[DFT (PBEsol)] Co8Si (I4/mmm): bulk modulus = 240 GPa
[PET-OMAD-S (machine-learned potential)] Sc4Zr (I4/m): bulk modulus = 58 GPa
[DFT (PBEsol)] CuO (P42/mmc): bulk modulus = 164 GPa
[DFT (PBEsol)] PtGeTe (Pca21): bulk modulus = 125 GPa
[DFT (PBEsol)] TiNbWAl (F-43m): bulk modulus = 184 GPa
[PET-OMat-S (machine-learned potential)] Ir5Rh4Co (P4/mmm): bulk modulus = 282 GPa
[SevenNet-l3i5 (machine-learned potential)] ordered Nb3Mo0.25W0.75 (I4/mmm): bulk modulus = 206 GPa
[DFT (PBEsol)] ZrMnCu4 (F-43m): bulk modulus = 146 GPa
[MACE-MPA-0 (machine-learned potential)] TiNbVIr (F-43m): bulk modulus = 242 GPa
[DFT (PBEsol)] V3Ag2 (I4/mmm): bulk modulus = 153 GPa
[MACE-MPA-0 (machine-learned potential)] Ca2Pb3As3O12Br (P63/m): bulk modulus = 58 GPa
[MACE-MPA-0 (machine-learned potential)] Al6Sb5As (P-62m): bulk modulus = 55 GPa
[DFT (PBEsol)] δ-YH2 (Fm-3m): bulk modulus = 87 GPa [measured: bulk modulus = 86.4 GPa]
[MACE-MPA-0 (machine-learned potential)] Sc5Fe (C2/m): bulk modulus = 48 GPa
[PET-MAD-S 1.6 (machine-learned potential)] MgZnAg4Si2S8 (Amm2): bulk modulus = 61 GPa
[DFT (PBEsol)] ordered FeSi1.75Ge0.25 (Imm2): bulk modulus = 148 GPa
[PET-OMAD-S (machine-learned potential)] SrAu3Zn2 (P6/mmm): bulk modulus = 89 GPa
[DFT (PBEsol)] SrOsO3 (C2/m): bulk modulus = 93 GPa
[PET-MAD-S 1.6 (machine-learned potential)] Lu4AlGa3C4 (Cm): bulk modulus = 109 GPa
[DFT (r2SCAN)] Hf5In2 (C2/m): bulk modulus = 105 GPa
[DFT-LDA] Rb2AgBr3Cl (Amm2): bulk modulus = 16 GPa
[PET-MAD-S 1.6 (machine-learned potential)] CaMg5Pt6 (Cmmm): bulk modulus = 106 GPa
[DFT (r2SCAN)] Ta4Ru2NiPdSn4 (I-4): bulk modulus = 171 GPa
[PET-MAD-S 1.6+D3(BJ) (machine-learned potential)] In4Nb2VPO16 (Imm2): bulk modulus = 80 GPa
[PET-OMat-S (machine-learned potential)] lithium tetraselenophosphate (Pmn21): bulk modulus = 25 GPa
[MACE-MPA-0 (machine-learned potential)] Sn2PbTeO4Br2 (Amm2): bulk modulus = 48 GPa
[DFT (PBEsol)] CuCdAlS3 (Cm): bulk modulus = 78 GPa
[MACE-MPA-0 (machine-learned potential)] Sc6Ru5Co (Immm): bulk modulus = 139 GPa
[PET-OMat-S (machine-learned potential)] TaCoRu (Imma): bulk modulus = 247 GPa
[PET-OMat-S (machine-learned potential)] Hf6PtTe2 (P-62m): bulk modulus = 114 GPa
[PET-OMat-S (machine-learned potential)] SrNi2Ga2 (Fddd): bulk modulus = 65 GPa
[DFT-LDA] Mg6IrZn (I4/mmm): bulk modulus = 60 GPa